Formula & Space group & Functional & Electronic density of states near the Fermi level (within about 0.2 eV) [states/eV per atom] & Spin polarization near the Fermi level [%] & Maximum atom-resolved spin moment [Bohr magnetons] \\
\hline
cubic titanium platinum oxide (Ti$_{3}$PtO) & No. 221 & PBEsol & 0.977 & 12.00 & 0.152 \\
monoclinic Fe1 Mn1 Ni3 Pd2 Pt1 & No. 6 & r2SCAN & 0.731 & -58.87 & 3.776 \\